First-principles data

Task: estimate the r2SCAN+rVV10 result for C₁₆H₁₂N₆O₆ (P2₁/c).
Answer: formation energy -0.25 eV per atom